- Ba2SrGa3 (P-1): LDA (remark: doubtful: it includes the strain energy of another functional's geometry) energy of mixing from BaGa and SrGa in the R-3m structure 1.005 meV/atom